C2CaN2S2 (space group C2/c), Ca-site Y (YCa), 12.5% Y
functional: WC
calculated largest gap near E_F: 2.939 eV
calculated energy of the lowest unoccupied state relative to the highest occupied state: 0.083 eV

AlBIn2P4 (space group Amm2), Al-site Ga (GaAl), 1 in 4
functional: DFT (LDA)
calculated largest gap near E_F: 0.341 eV
calculated energy of the lowest unoccupied state relative to the highest occupied state: 0.341 eV

Pb4S7SeSn4 (space group Pm)
functional: DFT-HSE06
calculated largest gap near E_F: 0.240 eV
calculated energy of the lowest unoccupied state relative to the highest occupied state: 0.240 eV

Al6As3P2Sb (space group P3m1)
functional: DFT-PBEsol
calculated largest gap near E_F: 0.429 eV
calculated energy of the lowest unoccupied state relative to the highest occupied state: 0.429 eV

NaYO2 (space group C2/c), neutral O vacancy (6-fold site), 32-atom cell
functional: PBE0
calculated largest gap near E_F: 3.380 eV
calculated energy of the lowest unoccupied state relative to the highest occupied state: 2.670 eV

O4Sc2Zn (space group R3m)
functional: DD-RSH-CAM
calculated largest gap near E_F: 6.724 eV
calculated energy of the lowest unoccupied state relative to the highest occupied state: 6.724 eV

Al5In3N8 (space group Cm)
functional: DFT-HSE06
calculated largest gap near E_F: 2.860 eV
calculated energy of the lowest unoccupied state relative to the highest occupied state: 2.860 eV

Ca4IrO6 (space group R-3c), O-site F (FO), 1 in 24
functional: PBE0
calculated largest gap near E_F: 2.606 eV
calculated energy of the lowest unoccupied state relative to the highest occupied state: 1.306 eV
total spin moment m_s of the cell: 3 Bohr magnetons
highest spin moment of any atom: 0.577 Bohr magnetons